compound	method	remark	reaction energy for separately adsorbed reactants and products [eV]
the reaction MoCp2Cl2* → MoCpCl2* + (Cp)* on Mo(110)	rev-vdW-DF2	this method puts whole depositions too far uphill	-2.91